DFT results

formula & symmetry & case & method & remark & result \\
\hline
Ag$_3$SF$_2$ & C2/m, #12 & Se on the S site, substituted fraction x = 1/5 & DFT-PBEsol & - & DOS within ~0.4 eV of E$_F$ 0.253 states/eV per atom \\
AlIn$_5$N$_2$As$_4$ & P3m1, #156 & neutral N vacancy (4-fold site), 36-atom simulation cell & r²SCAN+rVV10 & - & DOS within ~0.4 eV of E$_F$ 0.152 states/eV per atom \\
Zr$_6$BI$_{12}$ & R$\bar{3}$, #148 & Pb on the Zr site, substituted fraction x = 1/12 & DFT (LDA) & doubtful: the average over energy may be far from the value at the Fermi level itself, and can even change the other way & DOS within ~0.4 eV of E$_F$ 0.150 states/eV per atom \\
In$_5$Co$_2$Zr$_2$Hf$_2$ & P2/m, #10 & neutral In antisite on the Hf site, 33-atom simulation cell & r²SCAN+rVV10 & - & DOS within ~0.4 eV of E$_F$ 0.481 states/eV per atom \\
Sr3IrN3 & P63/m & - & r²SCAN+D3(BJ) & - & DOS within ~0.4 eV of E$_F$ 0.579 states/eV per atom \\
PdGeTe & P2$_1$3, #198 & neutral Te antisite on the Ge site, 24-atom simulation cell & r²SCAN+SOC & - & DOS within ~0.4 eV of E$_F$ 0.320 states/eV per atom \\
Ti$_3$Se$_4$ & P6$_3$/m, #176 & - & BEEF-vdW & doubtful: the average over energy may be far from the value at the Fermi level itself, and can even change the other way & DOS within ~0.4 eV of E$_F$ 0.647 states/eV per atom \\
B2 RuTi & Pm$\bar{3}$m, #221 & Mo on the Ti site, substituted fraction x = 1/16 & DFT-r2SCAN & - & DOS within ~0.4 eV of E$_F$ 0.357 states/eV per atom \\
Al$_6$GaP$_3$As$_4$ & C2/m, #12 & - & GAM & - & DOS within ~0.4 eV of E$_F$ 0.378 states/eV per atom \\
Al$_4$Ga$_3$Ba$_2$Ge & P$\bar{4}$m2, #115 & - & DFT-r2SCAN & - & DOS within ~0.4 eV of E$_F$ 0.242 states/eV per atom \\
AuCuO$_2$ & I4$_1$22, #98 & - & rev-vdW-DF2 & - & DOS within ~0.4 eV of E$_F$ 0.476 states/eV per atom \\
Zr4AuSnC2 & P-6m2 & Pd substituting for Au, 1 in 4 & DFT-r2SCAN & - & DOS within ~0.4 eV of E$_F$ 0.496 states/eV per atom \\
Cu$_2$Y$_2$Te & P$\bar{6}$m2, #187 & Mn on the Cu site (site 2 of 2), 25% Mn doping & r²SCAN+SOC & - & DOS within ~0.4 eV of E$_F$ 0.564 states/eV per atom; maximum atom-resolved spin moment 3.723 Bohr magnetons; maximum absolute local orbital moment 0.011 Bohr magnetons \\
Pd8Te7Cl & P-3m1 & far pair & MS0 & - & DOS within ~0.4 eV of E$_F$ 0.508 states/eV per atom \\
La$_4$Si$_2$Sb & I$\bar{4}$2d, #122 & Ga on the Si site, substituted fraction x = 1/8 & DFT (LDA) & - & DOS within ~0.4 eV of E$_F$ 0.774 states/eV per atom \\
Au$_5$Pd$_2$Mg & Pbam, #55 & - & HISS & - & DOS within ~0.4 eV of E$_F$ 0.206 states/eV per atom \\